Computed values

When Ba2Pd3CuSb4 (P-4m2) is calculated with r2SCAN, the resistivity times mean free path along worst axis is 33.8 ×10⁻¹⁶ Ω m². We ran r2SCAN on rhombohedral Au6 Ge3 Sr1 (R3, No. 146) and found that its resistivity times mean free path along worst axis is 20.9 ×10⁻¹⁶ Ω m². We ran r2SCAN on hexagonal Ir5 Mo1 (P-62m, No. 189) and found that its resistivity times mean free path along worst axis is 13.4 ×10⁻¹⁶ Ω m². We ran r2SCAN on Y2Pd3Au2 (C2/m) and found that its resistivity times mean free path along worst axis is 26.2 ×10⁻¹⁶ Ω m². We ran r²SCAN+rVV10 on tetragonal Bi2 Ga1 Sn1 (P4/mmm, No. 123) and found that its resistivity times mean free path along worst axis is 10.1 ×10⁻¹⁶ Ω m². We ran r2SCAN on tetragonal As1 Lu1 Pd5 (P4/mmm, No. 123) and found that its resistivity times mean free path along worst axis is 30.8 ×10⁻¹⁶ Ω m². When monoclinic Cu8 Ge3 (C2/m, No. 12) is calculated with r2SCAN, the resistivity times mean free path along worst axis is 13.7 ×10⁻¹⁶ Ω m². We ran r2SCAN on MoAlB MAB phase (Cmcm, No. 63) and found that its resistivity times mean free path along worst axis is 65.5 ×10⁻¹⁶ Ω m².